Calculated properties

At the HSE06 level, the (10-10) surface of NaClF2 (R-3m) (8.6 Å film) shows an EA of 4.33 eV.
According to TASK, AuAsO4 (1 0 0) (I-4) (t_film = 15.1 Å) has an EA of 5.97 eV.
At the vdW-DF3-opt2 level, the (10-10) surface of Tl2ZrF6 (P-3m1) (10.5 Å film) shows an EA of 2.44 eV.
At the HSE12s level, the (010) surface of RbHS (P21/m) (10.1 Å film) shows an EA of 1.46 eV.
At the MS1 level, InGaTe3 (1 0 0) (C2) (t_film = 6.4 Å) shows an EA of 4.69 eV.
According to LDA, LiCaAs (0 0 1) (P4/nmm) (t_film = 13.7 Å) has an EA of 1.98 eV.
At the r2SCAN level, ordered SnS0.2Se0.8 (1 1 0) (I4/mmm) (t_film = 11.8 Å) shows an EA of 3.44 eV.
According to HSEsol+SOC, Rb2LiIrH6 (11-20) (P-3m1) (t_film = 8.9 Å) has an EA of 1.82 eV.
According to r2SCAN+rVV10, a sheet of Fe2Ga2S5 (P-3m1) (2 layers) (remark: not the ground state) has an EA of 3.96 eV.
According to HSE06+D3, a two-dimensional structure of Ca2CdI6 (P-31m) (2 ML) has an EA of 3.50 eV.
According to BLYP+SOC, CsNa2H3 (1 0 0) (Immm) (t_film = 8.2 Å) has an EA of 0.80 eV.
According to HSE06, Mg2TaN3 (1 0 0) (Cmc21) (t_film = 5.1 Å) has an EA of 1.89 eV.